First-principles data

r²SCAN-D4/SMD//B3LYP-D4 with no outer waters run on aqueous conversion of [MoO2(C2H2O3)(OH)(H2O)]⁻ (distorted octahedral, singlet, ligand bound by 1 alcohol O and 1 carboxyl O) to [MoO3(C2H3O3)(H2O)]⁻ (octahedral, singlet, ligand bound by 1 alcohol OH and 1 carboxyl O, protonated at coordinated alcohol O), balanced by liquid water; ligand, in any protonation state: glycolate (remark: not checked against measurements) finished: ΔG° at 25 °C = 26.9 kJ mol⁻¹
r²SCAN-D4/SMD//B3LYP-D4 with no outer waters run on aqueous conversion of [MoO2(O2)(H2O)2] (roughly trigonal prismatic, singlet, ligand bound by 2 O) to [MoO(O2)(OH)2(H2O)2] (pentagonal bipyramidal, singlet, ligand bound by 2 O), balanced by liquid water; ligand, in any protonation state: peroxide (remark: not checked against measurements) finished: ΔG° at 25 °C = 9.9 kJ mol⁻¹
r²SCAN-D4/SMD//B3LYP-D4 with no outer waters run on aqueous conversion of [VO2(C6H5O2)(OH)]⁻ (tetrahedral, singlet, ligand bound by 1 phenolic O, protonated at phenolic O) to [VO(C6H4O2)(OH)2(H2O)]⁻ (octahedral, singlet, ligand bound by 2 phenolic O), balanced by liquid water; ligand, in any protonation state: catecholate (remark: not checked against measurements) finished: ΔG° at 25 °C = 3.6 kJ mol⁻¹
LC-ωPBE-D3(BJ)/SMD//B3LYP-D4 with no outer waters run on aqueous conversion of [Ba(C4H4O6)(H2O)7] (distorted bicapped square antiprismatic, singlet, ligand bound by 2 alcohol OH and 1 carboxyl O, protonated at coordinated alcohol O ×2) to [Ba(C4H4O6)(H2O)6] (capped square antiprismatic, singlet, ligand bound by 2 alcohol OH and 1 carboxyl O, protonated at coordinated alcohol O ×2), balanced by liquid water; ligand, in any protonation state: L-tartrate (remark: not checked against measurements) finished: ΔG° at 25 °C = -14.5 kJ mol⁻¹
PBE0-D3(BJ)/SMD//B3LYP-D4 with no outer waters run on aqueous conversion of [Ta(HPO4)(OH)3(H2O)2] (distorted octahedral, singlet, ligand bound by 1 phosphoryl O, protonated at phosphoryl O) to [Ta(H2PO4)(OH)4(H2O)] (octahedral, singlet, ligand bound by 1 phosphoryl O, protonated at phosphoryl O ×2), balanced by liquid water; ligand, in any protonation state: phosphate (remark: not checked against measurements) finished: ΔG° at 25 °C = -4.0 kJ mol⁻¹
PBE0-D3(BJ)/SMD//B3LYP-D4 with no outer waters run on the aqueous conversion of [Ce(C2H5O7P2)(OH)(H2O)5]⁻ (square antiprismatic, doublet, ligand bound by 2 phosphoryl O, protonated at alcohol O and phosphoryl O) to [Ce(C2H5O7P2)(OH)(H2O)4]⁻ (capped octahedral, doublet, ligand bound by 2 phosphoryl O, protonated at alcohol O and phosphoryl O), balanced by liquid water; ligand, in any protonation state: 1-hydroxyethane-1,1-diphosphonate (remark: not checked against measurements) finished: ΔG° at 25 °C = -0.1 kJ mol⁻¹
r²SCAN-D4/SMD//B3LYP-D4 with no outer waters run on aqueous conversion of [VO(C2H3O2)(OH)2(H2O)] (distorted octahedral, singlet, ligand bound by 2 carboxyl O) to [VO2(C2H3O2)(H2O)] (trigonal bipyramidal, singlet, ligand bound by 2 carboxyl O), balanced by liquid water; ligand, in any protonation state: acetate (remark: not checked against measurements) finished: ΔG° at 25 °C = 13.4 kJ mol⁻¹
r²SCAN-D4/SMD//B3LYP-D4 with no outer waters run on aqueous conversion of [Co(CHN4)(H2O)5]⁺ (octahedral, quartet, ligand bound by 1 ring N) to [Co(CHN4)(H2O)4]⁺ (trigonal bipyramidal, quartet, ligand bound by 1 ring N), balanced by liquid water; ligand, in any protonation state: tetrazolate (remark: not checked against measurements) finished: ΔG° at 25 °C = 19.8 kJ mol⁻¹
PBE0-D3(BJ)/SMD//B3LYP-D4 with no outer waters run on aqueous conversion of [Fe(C5H9NO2)(OH)(H2O)4]²⁺ (octahedral, sextet, ligand bound by 1 carboxyl O, protonated at amine N) to [Fe(C5H9NO2)(OH)(H2O)3]²⁺ (octahedral, sextet, ligand bound by 2 carboxyl O, protonated at amine N), balanced by liquid water; ligand, in any protonation state: L-prolinate (remark: not checked against measurements) finished: ΔG° at 25 °C = 15.5 kJ mol⁻¹
ωB97M-V/SMD//B3LYP-D4 with no outer waters run on aqueous conversion of [Co(C3H6NO2)(H2O)4]⁺ (octahedral, quartet, ligand bound by 1 amine N and 1 carboxyl O) to [Co(C3H6NO2)(H2O)5]⁺ (octahedral, quartet, ligand bound by 1 amine N), balanced by liquid water; ligand, in any protonation state: L-alaninate (remark: not checked against measurements) finished: ΔG° at 25 °C = 37.9 kJ mol⁻¹
LC-ωPBE-D3(BJ)/SMD//B3LYP-D4 with no outer waters run on aqueous conversion of [ScCl(H2O)7]²⁺ (square antiprismatic, singlet) to [ScCl(H2O)6]²⁺ (pentagonal bipyramidal, singlet), mass-balanced with liquid-phase water (remark: not checked against measurements) finished: ΔG° at 25 °C = -14.7 kJ mol⁻¹
PBE0-D3(BJ)/SMD//B3LYP-D4 with no outer waters run on the aqueous conversion of [Ce(C3H2O4)(OH)(H2O)6] (dodecahedral, doublet, ligand bound by 1 carboxyl O) to [Ce(C3H2O4)(OH)(H2O)3] (octahedral, doublet, ligand bound by 2 carboxyl O), balanced by liquid water; ligand, in any protonation state: malonate (remark: not checked against measurements) finished: ΔG° at 25 °C = -19.1 kJ mol⁻¹